{"compound": "Sc4InGaN6", "space_group": "Pm", "method": "PW91", "remark": "doubtful: it includes the strain energy of another functional's geometry", "E_f [eV atom⁻¹]": -1.21}
{"compound": "ZrSi", "space_group": "F-43m", "method": "GGA-PBEsol", "structural energy difference relative to the Pnma form [meV per atom]": 1508}